Computed values

formula; case; theory; remark; ω_harm [1/cm]
Ru(0001) with no preadsorbed species; "band of the in-plane vibration of H bonded to three Ru (the higher in wavenumber of 2 such; one mode per cell) at the reacting site after the step SiHMe3 → SiMe3* + H*, 1.0 nm² per periodic cell"; DFT (PBEsol); "such values missed their lab check in r2SCAN+rVV10; the product may have lower forms"; 855